Q: What does r²SCAN+D3(BJ) give for neutral antisite tellurium on the cadmium sublattice (TeCd) (site 1 of 4) in Cd$_6$SSe$_2$Te$_3$ [Pmm2, orthorhombic] (24-atom cell, from the pure elements) (remark: doubtful: it includes the strain energy of another functional's geometry)?
A: The formation energy is 2.80 eV.

Q: What does r2SCAN give for neutral copper in an interstitial position ($\mathrm{Cu_{i}}$) in In$_8$N$_5$P$_3$ [Pm, monoclinic] (32-atom cell, from the pure elements)?
A: The formation energy is 1.14 eV.

Q: What does PBEsol give for a neutral B vacancy in MgRh2PdB [P4/mmm] (30-atom cell, from the pure elements)?
A: The formation energy is 1.43 eV.

Task: estimate the HSE06 result for the neutral antimony vacancy (VSb) in Sc$_6$ZnSb$_2$ [P-62m, hexagonal] (27-atom cell, from the pure elements) (remark: doubtful: it includes the strain energy of another functional's geometry).
Answer: formation energy 4.18 eV

Q: What does MACE-MPA-0 (machine-learned potential) give for the neutral aluminum vacancy (VAl) in Sr$_3$AlO [Pm-3m, cubic] (40-atom cell, from the pure elements)?
A: The formation energy is 0.98 eV.

Q: What does PBEsol give for the neutral germanium vacancy ($\mathrm{Vac_{Ge}}$) in TaVGe [P4/nmm, tetragonal] (24-atom cell, from the pure elements)?
A: The formation energy is 3.33 eV.

Task: estimate the PBEsol result for the neutral barium vacancy (VBa) in Ba$_3$SnN [P6$_3$/mmc, hexagonal] (30-atom cell, from the pure elements).
Answer: formation energy 2.74 eV

Task: estimate the PBEsol result for a neutral O interstitial in V6RhCu [Pm-3] (32-atom cell, from the pure elements).
Answer: formation energy -1.57 eV